Simulation summary

1. LaCrS$_{3}$ (lanthanum chromium sulfide) (Pnma): HSE06 theoretical direct gap E$_{g}$^dir 1.06 eV
2. NaPaSe2S (Cmcm): r²SCAN+rVV10 theoretical direct gap E$_{g}$^dir 1.57 eV, theoretical energy gap including spin-orbit interaction 1.31 eV
3. As2 Co2 O8 Pb1 (R-3): HSE06 theoretical direct gap E$_{g}$^dir 3.86 eV, theoretical energy gap including spin-orbit interaction 3.57 eV
4. C10H13N3O3 (P21): HSE06 theoretical direct gap E$_{g}$^dir 2.52 eV, theoretical energy gap including spin-orbit interaction 2.51 eV
5. δ-aluminium hydroxide: HSE06 theoretical direct gap E$_{g}$^dir 7.93 eV, theoretical energy gap including spin-orbit interaction 7.90 eV
6. Ba2 Ge1 O2 Te2 (P2$_{1}$/m): HSE06 theoretical direct gap E$_{g}$^dir 1.69 eV, theoretical energy gap including spin-orbit interaction 1.51 eV, theoretical lowest direct energy gap with spin–orbit effects 1.60 eV
7. InRuF$_{6}$ (indium ruthenium fluoride) (C2/m): HSE06 theoretical direct gap E$_{g}$^dir 2.89 eV
8. Ge1 Ho1 Rb1 S3 (P2$_{1}$/m): HSE06 (remark: 4f levels left out) theoretical direct gap E$_{g}$^dir 1.84 eV